{"compound": "cubic ordered Ga0.75Al0.25N", "space_group": "P-43m", "system": "+0.8% biaxial strain in the (001) plane", "method": "PBEsol", "lowest zone-center optical phonon frequency (negative if imaginary) [cm^-1]": 188.7}
{"compound": "AuSn", "space_group": "P63/mmc", "system": "on the lattice of PtSn", "method": "PBEsol", "lowest zone-center optical phonon frequency (negative if imaginary) [cm^-1]": 77.66}
{"compound": "rhombohedral AlCo", "space_group": "R-3m", "method": "EAM (force field)", "remark": "doubtful: it relaxed to a cell whose proportions differ from the given one's by over 8%", "lowest zone-center optical phonon frequency (negative if imaginary) [cm^-1]": 136.3}
{"compound": "wurtzite AlN", "system": "on the lattice of GaN", "method": "r²SCAN+D3(BJ)", "lowest zone-center optical phonon frequency (negative if imaginary) [cm^-1]": 246.2, "relative permittivity εr (electronic contribution, averaged over directions)": 4.349, "mean long-wavelength refractive index": 2.085, "optical anisotropy Δn (ne − no)": 0.050, "experiment": "unstrained AlN (P63mc): electronic permittivity = 4.6, refractive index = 2.1"}
{"compound": "wurtzite BN", "system": "-0.75% biaxial strain in the (0001) plane", "method": "PBE", "lowest zone-center optical phonon frequency (negative if imaginary) [cm^-1]": 476.4}
{"compound": "trigonal NTa2", "space_group": "P-3m1", "method": "PET-OMat-S (machine-learned potential)", "lowest zone-center optical phonon frequency (negative if imaginary) [cm^-1]": 60.67}
{"compound": "orthorhombic Ta2W", "space_group": "Fmmm", "method": "SevenNet-0 (machine-learned potential)", "lowest zone-center optical phonon frequency (negative if imaginary) [cm^-1]": 59.34}
{"compound": "NbS2", "system": "two-dimensional structure", "method": "PBE", "lowest zone-center optical phonon frequency (negative if imaginary) [cm^-1]": 206.9}
{"compound": "CdI2-type Cl2Mg", "method": "PBE+D3(BJ)", "lowest zone-center optical phonon frequency (negative if imaginary) [cm^-1]": 159.2, "relative permittivity εr (electronic contribution, averaged over directions)": 2.876, "mean long-wavelength refractive index": 1.696, "optical anisotropy Δn (ne − no)": -0.075, "experiment": "Cl2Mg (R-3m): refractive index = 1.59 (298 K)"}
{"compound": "Ge2Si", "space_group": "C2/m", "method": "PET-OMat-S (machine-learned potential)", "lowest zone-center optical phonon frequency (negative if imaginary) [cm^-1]": 88.53}
{"compound": "alpha′-Ag3In", "space_group": "Pm-3m", "system": "+2% uniaxial strain along [001]", "method": "PBE", "remark": "doubtful: the k-mesh, or the interpolation on it, may be too coarse", "lowest zone-center optical phonon frequency (negative if imaginary) [cm^-1]": 81.13}
{"compound": "IrO2", "space_group": "P42/mnm", "system": "+1.5% biaxial strain in the (001) plane, other dimensions held", "method": "PBEsol", "lowest zone-center optical phonon frequency (negative if imaginary) [cm^-1]": 176.8}
{"compound": "monoclinic CNbZr", "space_group": "P2/m", "method": "PET-OMat-S (machine-learned potential)", "lowest zone-center optical phonon frequency (negative if imaginary) [cm^-1]": 160.5}
{"compound": "trigonal Cu2InLuO4", "space_group": "P-3m1", "method": "MACE-MPA-0 (machine-learned potential)", "lowest zone-center optical phonon frequency (negative if imaginary) [cm^-1]": 33.17}
{"compound": "Cs2AgInCl6", "space_group": "Fm-3m", "system": "on the lattice of Cs2AgInBr6", "method": "PBE", "lowest zone-center optical phonon frequency (negative if imaginary) [cm^-1]": -40.54}
{"compound": "Pb2HfSnO6", "space_group": "I4mm", "method": "SevenNet-l3i5 (machine-learned potential)", "lowest zone-center optical phonon frequency (negative if imaginary) [cm^-1]": -84.65}